cubic Y2O3 in Ia-3, Ge on Y's site next to Hf on Y's site, in its lowest form at each charge; DFT-HSE06 (remark: the supercell may bias an open shell's anisotropy; not checked against measurements); lower bound over defect orientations of the formation energy change per unit tensile biaxial strain in the (001) plane, charge -1, Fermi level at VBM: -73 meV/%; largest (most positive) strain derivative of the formation energy among defect orientations, (001) biaxial tension, charge state -1, Fermi level at the valence band maximum: 48 meV/%; strain derivative of the defect formation energy for uniaxial stress along [110] (tensile strain positive), charge state -1, EF at the VBM, minimum over defect orientations: -53 meV/%; strain coefficient of the formation energy (tension positive) for uniaxial loading along [110] with free lateral relaxation, most positive over orientations, charge -1, Fermi level at EV: 63 meV/%